First-principles data

With r2SCAN, we obtain for the calcium gallium oxide CaGa10O16 (space group R3m, rhombohedral) a lattice thermal conductivity in its best direction at 300 K by the Boltzmann equation in r2SCAN of 5.32 W/(m K).
With r2SCANh, we obtain for chalcopyrite lithium aluminum telluride (remark: without LO-TO splitting) a highest zone-center phonon of 341 cm⁻¹.